Crystal, Symmetry, Functional, Remark, Result
Rb₂LiAlF₆, #225, DFT-r2SCAN, -, bulk modulus 51 GPa; shear modulus μ 18 GPa; elastic modulus 49 GPa
Hf₆Be₁₆B₇, #225, DFT-r2SCAN, -, calculated VBM–CBM gap 0.0 eV
WSeBr₄, #4, r2SCAN+rVV10, -, magnetization M 0.0 μB per atom
NaLi3I4, Pmn21, r2SCAN+rVV10, -, volume per atom 35 Å³ per atom
Cu3AsSe4, I-42m, DFT-r2SCAN, -, volume per atom 21 Å³ per atom
KBeBO₃, #176, r2SCAN+rVV10, -, theoretical density 2.40 g/cm^3; signed distance to the hull of all other phases (positive above) 53 meV atom⁻¹; cohesive energy per atom 5.90 eV per atom
Na2Au3Si, R-3m, isotropic Eliashberg theory in PBEsol, -, isotropic Eliashberg T_c 0.7 K
Fe₂Al, #139, DFT-r2SCAN, -, volume per atom 12 Å³ per atom
Zr₂Se₃, #71, "r2SCAN+D4, for the best-conducting or the mean polarisation", -, ħω_p of the lowest plasmon (most conductive polarisation or polarisation average) 1.77 eV
LiGaF3, P-31m, DFT-r2SCAN, -, volume per atom 13 Å³ per atom
Ra₃Pb, #194, DFT-PBE, -, volume per atom 51 Å³ per atom
K₂TcH₉, #189, DFT-r2SCAN, without LO-TO splitting, highest phonon wavenumber at q = 0 (without LO–TO splitting) 2010 cm^-1